First-principles data

bare W(100), one impact of a neutral 8 eV He atom, incident along the normal, on a line that passes 1.19 Å from W at the top and 1.11 Å from W 1.5 Å below the top, slab at 0 K; r2SCAN molecular dynamics (remark: not checked against measurements; one trajectory, not a mean); number of slab bonds that remain broken: 0.00
pristine Pt(111), one impact of a neutral 6.8 eV Xe atom, incident at 30° from the normal, on a line that passes 0.41 Å from Pt at the top and 0.81 Å from Pt 2.3 Å below the top, slab at 0 K; r2SCAN molecular dynamics (remark: not checked against measurements; one trajectory, not a mean); number of slab bonds that remain broken: 0.00